Simulation summary

Calculations on LaRuNH2 (#123) with DFT-r2SCAN yield a density of 7.65 g/cm³, an E_coh per atom of 4.63 eV atom⁻¹ and a density of states at the Fermi level of 0.383 per eV per atom.

Calculations on MnCo (P4/mmm) with DFT-PBE yield a density of 8.58 g/cm³, an energy relative to the most stable decomposition products of -63 meV/atom, an E_coh per atom of 4.54 eV atom⁻¹ and a density of states at the Fermi level of 0.64 per eV per atom.

With r²SCAN+U, we obtain for Ra2MnCl6 (#225) a density of 4.91 g/cm³ and an energy relative to the most stable decomposition products of 33 meV/atom.

Experimentally, CuInS2 (I-42d) has a density of 4.75 g/cm³ (chalcopyrite). Calculations on roquesite (copper indium disulfide) with DFT-PBE yield a density of 4.61 g/cm³, an E_coh per atom of 3.48 eV atom⁻¹ and a density of states at the Fermi level of 0.004 per eV per atom.

Calculations on WTcO4Cl2 (I4/mmm) with r²SCAN+rVV10 yield a density of 5.07 g/cm³, an E_coh per atom of 5.19 eV atom⁻¹ and a density of states at the Fermi level of 0.207 per eV per atom.

Calculations on KZnAs (#194) with r²SCAN+rVV10 yield a density of 3.87 g/cm³, an energy relative to the most stable decomposition products of -100 meV/atom and an E_coh per atom of 2.48 eV atom⁻¹.

With r²SCAN+U, we obtain for Ruddlesden–Popper Sr3V2O7 (I4/mmm) a density of 5.24 g/cm³.

Calculations on Ra4CoO5 (#129) with DFT-r2SCAN yield a density of 8.48 g/cm³, an energy relative to the most stable decomposition products of 44 meV/atom and an E_coh per atom of 4.73 eV atom⁻¹.

In the lab, SrCrO4 (monoclinic, P21/c) shows a density of 3.895 g/cm³ (288 K). With r²SCAN+U, we obtain for strontium chromate(VI) (#180) a density of 3.07 g/cm³ and an energy relative to the most stable decomposition products of 31 meV/atom.

Calculations on AgSbP2S6 (#163) with r²SCAN+rVV10 yield a density of 3.56 g/cm³ and an E_coh per atom of 3.44 eV atom⁻¹.

Calculations on ThPt2Sn2 (#11) with DFT-r2SCAN yield a density of 12.78 g/cm³, an energy relative to the most stable decomposition products of 76 meV/atom, an E_coh per atom of 5.64 eV atom⁻¹ and a density of states at the Fermi level of 0.42 per eV per atom.

With DFT-PBE, we obtain for La3Ta2N6 (I4/mmm) a density of 8.50 g/cm³, an E_coh per atom of 6.91 eV atom⁻¹ and a density of states at the Fermi level of 0.19 per eV per atom.